First-principles data

r2SCAN-L predicts that cubic CuAuSn (space group #216) has a formation energy of 0.0 eV/atom.
HSE06 gives MgGa (space group Cmcm) (remark: doubtful: it includes the strain energy of another functional's geometry) a formation energy of -0.1 eV/atom. Measurements on MgGa (I41/a) find a formation enthalpy of -26 kJ/mol (referred to solid Mg and solid Ga).
HSE06 predicts that trigonal Mo2RuAl9 (space group #149) has a formation energy of -0.3 eV/atom.
PBEsol gives In4NP2Sb (space group P-4m2) a formation energy of 0.0 eV/atom.
RPA@r2SCAN predicts that cubic TaRhPb (space group #216) has a formation energy of -0.2 eV/atom.
r²SCAN predicts that monoclinic HfTa3Pd2Si4 (space group #8) has a formation energy of -0.7 eV/atom.
LAK gives cubic Pb3SnO (space group #221) a formation energy of -0.4 eV/atom.
LAK gives tetragonal Cs2MgI4 (space group #139) a formation energy of -1.7 eV/atom.
LDA gives tetragonal Y4HfRu (space group #123) a formation energy of -0.1 eV/atom.
SevenNet-0 (machine-learned potential) predicts that orthorhombic strontium zinc oxide (space group #62) has a formation energy of -2.1 eV/atom.
LAK gives tetragonal ordered ZrSe0.75S0.25 (space group #107) (remark: doubtful: it includes the strain energy of another functional's geometry) a formation energy of -1.3 eV/atom.
PET-OMat-S+D3(BJ) (machine-learned potential) predicts that AcRhH6 (space group R-3m) has a formation energy of -0.5 eV/atom.
PET-OMat-S (machine-learned potential) gives triclinic Zn9Al2Ga (space group #2) a formation energy of 0.0 eV/atom.
SOGGA11 gives TlClBr2 (space group P1) (remark: doubtful: it includes the strain energy of another functional's geometry) a formation energy of -0.5 eV/atom.
r2SCAN+D3(BJ) predicts that trigonal Sc3Y2GaN6 (space group #156) has a formation energy of -1.7 eV/atom.
r2SCAN+D3(BJ) gives trigonal Li2RhO2F (space group #164) a formation energy of -2.0 eV/atom.
PBEsol+D3(BJ) gives NaGeO6I (space group P312) a formation energy of -1.2 eV/atom.
HSE06 gives La2Pt2Hg (space group Immm) a formation energy of -1.1 eV/atom.
SOGGA gives Lu2NiZn (space group Fm-3m) a formation energy of -0.4 eV/atom.
PBEsol gives tetragonal ZrAu2Zn (space group #123) a formation energy of -0.5 eV/atom.
HSE06 predicts that rhombohedral barium zincate (space group #166) has a formation energy of -2.0 eV/atom.
PET-OMat-S (machine-learned potential) gives hexagonal RuCo5 (space group #189) a formation energy of 0.1 eV/atom.
HSE06 predicts that tetragonal HfAg5 (space group #123) has a formation energy of 0.1 eV/atom.
RPA@r2SCAN gives rhombohedral sodium lanthanum sulfide (space group #166) a formation energy of -2.2 eV/atom.